Calculated properties

formula, symmetry, case, theory, net spin on all the Ge atoms [electrons], net spin on all the Mn atoms [electrons], net spin on all the O atoms [electrons]
rutile GeO2, "P4_2/mnm, tetragonal", "Mn at the Ge position (Mn_Ge), charge 0, spin 3/2, about D2h symmetry", r²SCAN on HSE06 geometries, 0.03, 2.80, 0.17